DFT results

r2SCAN predicts that Sr6AgSi2 (space group #71) has a formation energy from the elements of -0.3 eV atom⁻¹.

r2SCAN gives Ir2TaAl (space group I4/mmm) a formation energy from the elements of -0.8 eV atom⁻¹.

r2SCAN predicts that Ca2Au3Al (space group #8) has a formation energy from the elements of -0.8 eV atom⁻¹.

r2SCAN gives Nb15W (space group #65) a formation energy from the elements of 0.0 eV atom⁻¹.

r2SCAN+U gives YFeSbO6 (space group #149) a formation energy from the elements of -2.2 eV atom⁻¹.

r2SCAN predicts that LiPuClF4 (space group C2/m) has a formation energy from the elements of -3.4 eV atom⁻¹.

r2SCAN gives CoInAl4 (space group #51) a formation energy from the elements of -0.2 eV atom⁻¹.

r2SCAN+U gives Na3V(SO4)3 (space group #2) a formation energy from the elements of -2.0 eV atom⁻¹.